{"compound": "intermetallic Sc2Co", "space_group": "I4/mcm, no. 140", "method": "r²SCAN", "highest magnetic moment on any atom [μB]": 0.87, "volume magnetization μ0M [T]": 0.00, "absolute DOS spin polarization at EF [%]": 0.00}
{"compound": "scandium chromium oxide (Sc3CrO6)", "space_group": "R-3, no. 148", "method": "HSE06", "remark": "the magnetic order is undecided", "highest magnetic moment on any atom [μB]": 2.47, "volume magnetization μ0M [T]": 0.00, "energy of the lowest non-ferromagnetic order relative to the ferromagnetic state [meV per magnetic atom]": 0.0}
{"compound": "nickel silicide (Ni8Si)", "space_group": "I4/mmm, no. 139", "method": "r²SCAN", "highest magnetic moment on any atom [μB]": 0.58, "volume magnetization μ0M [T]": 0.49, "absolute DOS spin polarization at EF [%]": 46, "energy of the lowest non-ferromagnetic order relative to the ferromagnetic state [meV per magnetic atom]": 25}
{"compound": "MnNbOF5·4H2O", "space_group": "P21, no. 4", "method": "r2SCAN+U+rVV10", "highest magnetic moment on any atom [μB]": 4.22, "volume magnetization μ0M [T]": 0.00, "energy of the lowest non-ferromagnetic order relative to the ferromagnetic state [meV per magnetic atom]": -1}